Compound; Symmetry; System; Functional; Remark; Result
V2Al3; P4132; (110) surface, 9.4 Å film; DFT (r2SCAN); -; "average nearest-neighbor distance 2.504 Å; z_max − z_min of the slab's atomic positions 8.517 Å; closest atom–atom distance 1.895 Å"
tetragonal K2 Na2 S1 Se1; P4mm; -; DFT (LDA); -; "theoretical maximum bandgap in the neighbourhood of the Fermi energy 2.027 eV; theoretical ε(lowest unoccupied) − ε(highest occupied) 2.027 eV"
trigonal Al1 Au1 Ca1; P31m; V_Ca[0] defect, pure-element reservoirs, 27-atom supercell; DFT (LDA); doubtful: it includes the strain energy of another functional's geometry; ΔEf 3.20 eV
monoclinic Al2 Ga1 In1 S4 Se2; Cm; -; HSE06+D3; -; effective mass of electrons 0.31 m_e
orthorhombic Cd2 S5 Se1 Sn4; Amm2; -; rev-vdW-DF2; -; "N(E) within ~0.4 eV of EF 0.093 states/eV per atom; energy of mixing ΔE_mix (reference states: CdSn₂S₃ and CdSn₂Se₃, both in space group I4/mmm) 6.965 meV atom⁻¹"
orthorhombic Al2 As1 In1 Sb2; Imm2; Si_Al defect, sublattice concentration 1/18; hybrid DFT (HSE06); -; "theoretical maximum bandgap in the neighbourhood of the Fermi energy 1.098 eV; theoretical ε(lowest unoccupied) − ε(highest occupied) 0.000 eV"
Cl4 K1 O1 Os1; -; Ca_K defect in a sheet, sublattice concentration 1/4; hybrid DFT (HSE06); doubtful; total spin moment per cell 0.973 μ_B
orthorhombic Ir5 Mn1; Cmmm; (010) surface, 22.7 Å thick film; DFT (LDA); -; theoretical Eg 0.00 eV
orthorhombic Al2 Ga1 Rh1 Sc3 Sn2; Amm2; (010) surface, 6.0 Å thick film; PBEsol+DMFT; -; "largest local d moment surviving at long times in the paramagnet 0.000 μ_B; maximum short-time (τ = 0) d-shell moment 1.173 μ_B; quasiparticle mass enhancement factor m*/mb 1.008"
cubic Bi1 Ca1 Pd1; F4̄3m; (110) surface, 7.1 Å thick film; MS-PBEl; -; workfunction 3.51 eV
orthorhombic Ba1 Ir1; Pnma; -; DFT (PBEsol); -; theoretical Eg 0.00 eV
Cs2In2As2O; C2/m; (010) surface, 10.8 Å film; HSE12; doubtful: it includes the strain energy of another functional's geometry; surface formation energy 0.44 J m-2